Calculated properties

Q: What does LDA give for In6Al4As8SbP (No. 1) (remark: doubtful: it includes the strain energy of another functional's geometry)?
A: The excess enthalpy over a mechanical mixture of Cm In3Al2As4Sb and Cm In3Al2As4P is 1.417 meV atom⁻¹.